Pt₄Cu₃Al (space group C2/m) was studied in EAM (force field) (remark: doubtful: it relaxed to a cell whose proportions differ from the given one's by over 8%), where its volume equals 13.4 Å³/atom.
Within r²SCAN, Hf₆PdSb (space group Pm-3) is found to have a volume of 20.6 Å³/atom.
MnAu₂Ag₆ (space group C2/m) was studied in r²SCAN, where its volume equals 17.2 Å³/atom.
Within mBEEF, Pt₁₂GaPbAl₂ (space group I4/mmm) is found to have a volume of 14.8 Å³/atom.
Within rVV10, AlGa₃Te₁₀ (space group P1) (remark: doubtful: it relaxed to a cell whose proportions differ from the given one's by over 8%) is found to have a volume of 33.0 Å³/atom.
Cd₆SSe₅ (space group P31m) was studied in Stillinger-Weber (force field), where its volume equals 27.2 Å³/atom.
Within BEEF-vdW, ScIn₂Se₄ (space group R-3m) is found to have a volume of 29.7 Å³/atom.
Within MACE-MPA-0+D3(BJ) (machine-learned potential), NaLiBe₂P₂ (space group P-3m1) is found to have a volume of 14.6 Å³/atom.
AgIBr2 (space group C2/m) was studied in HSE06, where its volume equals 33.9 Å³/atom.
Pt₈CoAuZn₆ (space group Cmmm) was studied in r²SCAN, where its volume equals 14.5 Å³/atom.
Ba₄CuAu₂ (space group C2/m) was studied in PET-OMat-S (machine-learned potential), where its volume equals 40.7 Å³/atom.
Within PET-OMat-S (machine-learned potential), TbHO2 (space group P21/m) is found to have a volume of 11.5 Å³/atom.